{"formula": "amorphous InGaZnO4", "case": "In atom (with a share of the trapped electrons; neighbours O at 2.16, 2.24, 2.25 and 2.54 Å; nearest metal In at 2.90 Å; 1.76 Å from the defect) at an O vacancy holding one H (charge -1; as H on metal; the missing O was bonded to 2 In and 1 Zn; nearest metals In at 1.8 Å, In at 1.9 Å, Zn at 2.2 Å, Ga at 2.8 Å and Ga at 3.0 Å)", "xc": "HSE06 ΔSCF on r2SCAN geometries", "remark": "not checked against measurements; a learned potential made the glass; the structure isn't a minimum in HSE06; it may ionize in a larger cell; metals trap two of the electrons, and in HSE06 such forms are almost never as stable as charge +1; without the cell's charged background, about 0.2 eV higher per unit of positive charge", "core-level In 3d binding-energy shift (relative to its element's mean in the defect-free film) [eV]": -0.41}
{"formula": "amorphous InGaO_x (In/Ga = 2/1)", "case": "In atom (neighbours O at 2.10, 2.14, 2.16, 2.16, 2.18 and 2.24 Å; nearest metal Ga at 3.07 Å), defect-free, quenched sample 3", "xc": "HSE06 ΔSCF on r2SCAN geometries", "remark": "not checked against measurements; a learned potential made the glass", "core-level In 3d binding-energy shift (relative to its element's mean in the defect-free film) [eV]": -0.36}